DFT results

* Nb3W3Co6Ag in Cm, +6.75% shear strain between [010] and [001]: r2SCAN+SOC density of states within about 0.4 eV of the Fermi level 1.020 states/eV per atom
* Cd3SSe2 in I-4m2: Stillinger-Weber (force field) shear modulus (Hill average) 34.25 GPa, Young's modulus (Hill average) 85.34 GPa, elastic constant C11 104.2 GPa, elastic constant C12 26.45 GPa, elastic constant C13 37.16 GPa, elastic constant C33 93.67 GPa
* In2AuCl3 in P-3m1: r2SCAN mean electron effective mass 0.32 m_e
* ordered Cd0.5Zn0.5Se in R3m: PBEsol volume 25 Å³/atom
* 2H-NbTe2 in P63/mmc: rVV10 bulk modulus 37 GPa
* InGaO3 in P63/mmc: r2SCAN elastic constant C33 297.4 GPa, elastic constant C44 101.7 GPa, Poisson's ratio (Hill average) 0.316, longitudinal speed of sound in a polycrystal 6.778 km/s, transverse speed of sound in a polycrystal 3.516 km/s, elastic Debye temperature 519.0 K
* Cs4PbSnSe6 in Cm: HSE06@PBE calculated smallest direct gap 1.877 eV
* Li4CuInSn2 in R-3m: PET-MAD-S 1.6 (machine-learned potential) volume 17 Å³/atom
* TiCu in P-6m2: EAM (force field) (remark: doubtful: it relaxed to a cell whose proportions differ from the given one's by over 8%; without LO-TO splitting) highest zone-center phonon frequency 282 cm-1
* Al2NP in P3m1: B3LYP calculated band gap 0.9 eV
* Ru2AsS in Pmm2, at 5 GPa: LDA volume 14 Å³/atom
* ordered Mo0.75W0.25S2 in P-6m2: PBE+D3(BJ) lattice constant a 3.150 Å, lattice constant c 24.17 Å, density 5.823 g/cm³, mean distance to the nearest neighbour 2.402 Å